Formula	Symmetry	Case	Theory	Remark	Result	experiment
Hf1 O10 Zr4	No. 87	-	DFT (LDA)	doubtful	hole mass (harmonic mean over directions) 0.709 m_e	-
Cu1 Ge3 Te4	No. 65	-	WC	-	density of states within about 0.2 eV of the Fermi level 0.424 states/eV per atom	-
Mo2 S2 Se1 Te1	No. 156	(0001) biaxial strain, ε = -3%	PBE+D3(BJ)	-	volume 18.4 Å³/atom	-
Cu1 I2 P2 Ru2	No. 216	-0.5% uniaxial deformation along [111]	DFT-PBE	doubtful	uniaxial stress, positive in tension -0.562 GPa	-
vacancy-ordered double perovskite cesium chloroplatinate	-	-	DFT-PBEsol	-	lattice constant a 10.20 Å; density 4.221 g/cm³; mean distance to the nearest neighbour 2.609 Å	a = 10.19 Å (cubic, powder X-ray diffraction), density = 4.197 g/cm³
Mg1 O3 Sn2	No. 11	-	DFT-PBE	-	volume 20.1 Å³/atom	-
B1 Ge1 Li1 O4	No. 82	-	DFT-r2SCAN	-	mean electron effective mass 0.58 m_e	-
Cd1 S2 Zn1	No. 156	-3.6% uniaxial deformation along [0001]	DFT (LDA)	-	energy relative to the unstrained cell 8.225 meV/atom; uniaxial stress, positive in tension -3.290 GPa	-
Hf2 Ni1 Ru1 Si2	No. 166	at a pressure of 6 GPa	DFT (LDA)	-	volume 16.0 Å³/atom	-
Ca1 Cd2 Sb2	No. 164	lattice parameters set to CaMn2Sb2 values	DFT-PBEsol	-	lowest optical phonon at the zone centre (negative if imaginary) 61.18 cm⁻¹	-
Al2 In2 P1 Sb3	No. 25	-	MACE-MPA-0+D3(BJ) (machine-learned potential)	-	volume 29.0 Å³/atom	-
Hf3 Zr1	No. 25	-	DFT-PBEsol	-	density of states within about 0.2 eV of the Fermi level 0.832 states/eV per atom; mean Fermi velocity 3.253 10⁵ m/s	-
F3 Li1 V1	No. 148	-	MS2	-	theoretical smallest direct gap 2.969 eV	-
Ag4 Ni3	No. 139	-	DFT-PBEsol	doubtful	density of states within about 0.2 eV of the Fermi level 0.903 states/eV per atom; largest spin moment on one atom 0.494 μB	-
Cs1 Li3 S2	No. 164	(0001) biaxial strain, ε = -2%	HSE06@PBE	-	theoretical smallest direct gap 3.820 eV	-
Hf1 O5 W1	No. 31	-1.5% uniaxial deformation along [001]	HSE06@PBE	-	theoretical band gap 2.50 eV	-